Computed values

We ran DFT (r2SCAN) on a neutral Sb vacancy (next to 3 Al and 1 In) in InAl2AsSb2 (P1) (24-atom cell) and found that its average displacement of first-nearest-neighbor atoms away from the defect site is -0.277 angstrom and its maximum host-atom displacement is 2.216 angstrom. When KCdN3O6 (R3) is calculated with DFT (PBEsol), the calculated largest eigenvalue gap in the neighborhood of the Fermi level is 2.221 eV and the calculated E_LUMO − E_HOMO is 2.221 eV. When Sc3Ir2Co (Cmmm) is calculated with DFT (r2SCAN), the net magnetic moment μ is 0.1 μ_B/atom. When Hf4SnGe (101) (P4/mcc) (8.4 Å film) is calculated with optPBE-vdW, the work function Φ is 3.8 eV.